* interstitial O at the interfaces of SiO2 with both polar surfaces of 4H-SiC, 2.2 Å into the 4H-SiC from interface 2, the C face, (000-1), of 4H-SiC against SiO2, bonded to 3 Si at charge +2, bonded to 1 C + 2 Si at charge -2: TASK (remark: one site in one model; includes a wider rearrangement of the stack; involves a charge that breaks a bond of the interface's own; the defect moves or rebonds away from this site; its depth differs with its charge; the same calculation in HSE06 missed its lab check) effective correlation energy U_eff at charge state +1 0.95 eV, effective correlation energy U_eff at charge state 0 0.91 eV
* wurtzite ZnO (P63mc), Ag on Zn's site next to S on O's site, charge 0, spin 1/2, about C3v symmetry, nucleus: S with 3 Zn at 2.27 Å and 1 Ag at 2.32 Å, part of the defect, 2.32 Å from the atom with the most spin: DD-PBE0 on HSE06 geometries (remark: the isotropic part lacks core polarization) ³³S Fermi contact hyperfine coupling 45.8 MHz, anisotropic ³³S hyperfine parameter b (A∥ = a + 2b) 33.0 MHz